{"formula": "gaseous WOF4(OMe2)⁺", "case": "doublet, in loosely held pieces, cation of: (dimethyl ether)tetrafluorooxotungsten", "xc": "ωB97X-D3(BJ)", "shortest W–O distance [Å]": 1.659, "shortest W–F distance [Å]": 1.832}
{"formula": "gaseous W(OtBu)5", "xc": "PBE0-D3(BJ)", "min. d(W-O) (central atom–ligand) [Å]": 1.827, "longest W–O distance from central atom to ligand [Å]": 1.944, "IAO charge on the central W [e]": 1.81, "QTAIM atomic charge q(W) at the central atom [e]": 2.83}